r²SCAN gives SrFeRhGe₂ (I4̄m2, tetragonal) an average partial charge on strontium by Bader partitioning of 1.38 e, an average partial charge on iron by Bader partitioning of 0.29 e, an average partial charge on rhodium by Bader partitioning of -0.74 e and an average partial charge on germanium by Bader partitioning of -0.47 e.
r²SCAN predicts that V4FeIr5 (P4/mmm) has an average partial charge on vanadium by Bader partitioning of 1.22 e, an average partial charge on iron by Bader partitioning of 0.75 e and an average partial charge on iridium by Bader partitioning of -1.12 e.
r²SCAN gives Zr₄Al₃C₆ (P6₃/mmc, hexagonal) an average partial charge on zirconium by Bader partitioning of 1.98 e, an average partial charge on aluminum by Bader partitioning of 2.37 e and an average partial charge on carbon by Bader partitioning of -2.51 e.
r²SCAN predicts that Mg₁₄CrAl (P6̄m2, hexagonal) has an average partial charge on magnesium by Bader partitioning of 0.62 e, an average partial charge on chromium by Bader partitioning of -3.86 e and an average partial charge on aluminum by Bader partitioning of -3.24 e.
r²SCAN+rVV10 gives Ni₅CoSe₁₂ (C2/m, monoclinic) an average partial charge on nickel by Bader partitioning of 0.49 e, an average partial charge on cobalt by Bader partitioning of 0.54 e and an average partial charge on selenium by Bader partitioning of -0.25 e.
r²SCAN predicts that LaHg₂ (P6/mmm, hexagonal) has an average partial charge on lanthanum by Bader partitioning of 1.47 e and an average partial charge on mercury by Bader partitioning of -0.73 e.
r²SCAN gives K₃Ca₂PtO₆ (C2/m, monoclinic) an average partial charge on potassium by Bader partitioning of 0.81 e, an average partial charge on calcium by Bader partitioning of 1.55 e, an average partial charge on platinum by Bader partitioning of 1.67 e and an average partial charge on oxygen by Bader partitioning of -1.20 e.
r²SCAN gives MgZrPd₂Zn₂ (P3̄m1, trigonal) an average partial charge on magnesium by Bader partitioning of 1.57 e, an average partial charge on zirconium by Bader partitioning of 1.55 e, an average partial charge on palladium by Bader partitioning of -1.36 e and an average partial charge on zinc by Bader partitioning of -0.21 e.
r²SCAN+U predicts that Li₃VCl₆ (C2, monoclinic) has an average partial charge on lithium by Bader partitioning of 0.91 e, an average partial charge on vanadium by Bader partitioning of 1.79 e and an average partial charge on chlorine by Bader partitioning of -0.76 e.
r²SCAN+U gives Rb₄LiNp₃O₁₂ (I4/mmm, tetragonal) an average partial charge on rubidium by Bader partitioning of 0.86 e, an average partial charge on lithium by Bader partitioning of 0.94 e, an average partial charge on neptunium by Bader partitioning of 2.86 e and an average partial charge on oxygen by Bader partitioning of -1.08 e.
r²SCAN predicts that BaAg₃In₄ (P4/mmm, tetragonal) has an average partial charge on barium by Bader partitioning of 1.29 e, an average partial charge on silver by Bader partitioning of -0.63 e and an average partial charge on indium by Bader partitioning of 0.15 e.
r²SCAN predicts that Al₇S₁₀ (R32, rhombohedral) has an average partial charge on aluminum by Bader partitioning of 2.30 e and an average partial charge on sulfur by Bader partitioning of -1.57 e.
r²SCAN predicts that YScPtAu (P4mm, tetragonal) has an average partial charge on yttrium by Bader partitioning of 1.73 e, an average partial charge on scandium by Bader partitioning of 1.67 e, an average partial charge on platinum by Bader partitioning of -1.84 e and an average partial charge on gold by Bader partitioning of -1.56 e.
r²SCAN+U+rVV10 predicts that Cs2HgMoCl6 (R-3m) has an average partial charge on cesium by Bader partitioning of 0.89 e, an average partial charge on mercury by Bader partitioning of 0.56 e, an average partial charge on molybdenum by Bader partitioning of 1.70 e and an average partial charge on chlorine by Bader partitioning of -0.67 e.
r²SCAN+rVV10 predicts that GdCl4 (C2/m) has an average partial charge on gadolinium by Bader partitioning of 2.10 e and an average partial charge on chlorine by Bader partitioning of -0.53 e.
r²SCAN+U predicts that Fe6OF11 (Cm) has an average partial charge on iron by Bader partitioning of 1.67 e, an average partial charge on oxygen by Bader partitioning of -1.22 e and an average partial charge on fluorine by Bader partitioning of -0.80 e.